Computed values

- double perovskite strontium copper tellurate: r2SCAN minimum tellurium–oxygen bond distance d_min 1.92 Å, minimum copper–oxygen bond distance d_min 1.97 Å, minimum strontium–oxygen bond distance d_min 2.63 Å
- Zr5S8 (space group R-3m): r2SCAN minimum zirconium–sulfur bond distance d_min 2.55 Å
- PdCoZnO4 (space group Imma): r2SCAN minimum cobalt–oxygen bond distance d_min 1.91 Å, minimum zinc–oxygen bond distance d_min 1.97 Å, minimum palladium–oxygen bond distance d_min 2.02 Å
- TaCrSe4 (space group P2/m): r2SCAN+rVV10 minimum chromium–selenium bond distance d_min 2.53 Å, minimum tantalum–selenium bond distance d_min 2.55 Å
- forsterite (Mg2SiO4) (space group Pnma): r2SCAN minimum silicon–oxygen bond distance d_min 1.62 Å, minimum magnesium–oxygen bond distance d_min 2.05 Å
- YSb3O9 (space group P21/m): r2SCAN minimum antimony–oxygen bond distance d_min 1.88 Å, minimum yttrium–oxygen bond distance d_min 2.30 Å
- InSc2O (space group Cmcm): r2SCAN minimum scandium–oxygen bond distance d_min 2.08 Å, minimum scandium–indium bond distance d_min 2.99 Å
- In2BrCl (space group Amm2): r2SCAN+rVV10 minimum indium–chlorine bond distance d_min 2.82 Å, minimum indium–bromine bond distance d_min 2.95 Å
- 4H-SiC (space group P63mc): r2SCAN minimum silicon–carbon bond distance d_min 1.88 Å
- gamma-gallium monoselenide: r2SCAN+rVV10 Ga–Ga nearest-neighbor distance 2.43 Å, minimum gallium–selenium bond distance d_min 2.46 Å
- AgMg3Sr4 (space group P4/mmm): r2SCAN minimum strontium–silver bond distance d_min 3.45 Å, minimum strontium–magnesium bond distance d_min 3.59 Å
- cobalt zirconium hexafluoride (space group R-3m): r2SCAN+U minimum zirconium–fluorine bond distance d_min 2.01 Å, minimum cobalt–fluorine bond distance d_min 2.03 Å
- Bi4In2Sr3 (space group C2/c): r2SCAN+rVV10 minimum indium–bismuth bond distance d_min 2.89 Å, minimum strontium–bismuth bond distance d_min 3.28 Å
- SnPbIBr3 (space group Cmcm): r2SCAN+rVV10 minimum tin–bromine bond distance d_min 2.98 Å, minimum tin–iodine bond distance d_min 3.00 Å, minimum lead–bromine bond distance d_min 3.02 Å
- zirconium monotelluride (space group P4/nmm): r2SCAN+rVV10 minimum zirconium–tellurium bond distance d_min 2.94 Å
- RbTlInCl3 (space group C2/m): r2SCAN+rVV10 minimum indium–chlorine bond distance d_min 2.73 Å, minimum thallium–chlorine bond distance d_min 2.87 Å, minimum rubidium–chlorine bond distance d_min 3.21 Å
- carbon dioxide (space group P42/mnm): r2SCAN+rVV10 minimum carbon–oxygen bond distance d_min 1.16 Å
- clinopyroxene zinc metasilicate (space group C2/c): r2SCAN minimum silicon–oxygen bond distance d_min 1.61 Å, minimum zinc–oxygen bond distance d_min 1.91 Å
- Ta4Ag2O11 (space group R-3c): r2SCAN minimum tantalum–oxygen bond distance d_min 1.97 Å, minimum silver–oxygen bond distance d_min 2.55 Å
- Zr2CO (space group R3m): r2SCAN minimum zirconium–carbon bond distance d_min 2.23 Å, minimum zirconium–oxygen bond distance d_min 2.40 Å
- Hf8C4N (space group R-3m): r2SCAN minimum hafnium–carbon bond distance d_min 2.26 Å, minimum hafnium–nitrogen bond distance d_min 2.30 Å
- TiP2O6F2 (space group P-3): r2SCAN+rVV10 minimum phosphorus–oxygen bond distance d_min 1.51 Å, minimum phosphorus–fluorine bond distance d_min 1.54 Å, minimum titanium–oxygen bond distance d_min 1.93 Å
- FrAlN4H8 (space group P4/n): r2SCAN+rVV10 minimum nitrogen–hydrogen bond distance d_min 1.01 Å, minimum aluminum–nitrogen bond distance d_min 1.85 Å, minimum francium–nitrogen bond distance d_min 3.45 Å
- chromium antimony triselenide (space group Pnma): r2SCAN+rVV10 minimum chromium–selenium bond distance d_min 2.50 Å, minimum antimony–selenium bond distance d_min 2.66 Å